[PET-MAD, harmonic, on a structure that the potential relaxed and DFT didn't] tetragonal TaLiH4 (space group #123), element: H: 1D u_rms (H, 298 K, ML potential) = 0.133 angstrom
[PET-OMat, harmonic, on a structure that the potential relaxed and DFT didn't] tetragonal VTaH4 (space group #123), element: H: 1D u_rms (H, 298 K, ML potential) = 0.128 angstrom